crystal & system & method & remark & minimum center–ligand bond length r(Te–N) [Å] & longest centre–ligand distance r_max(Te–N) [Å] & N–Te–N angle [deg] \\
\hline
gaseous Te(NHMe)(NEtMe)⁺ & doublet, cation of: (ethylmethylamido)(methylamido)tellurium & ωB97X-D3(BJ) & the ion is at best metastable & 1.941 & 1.982 & 97 \\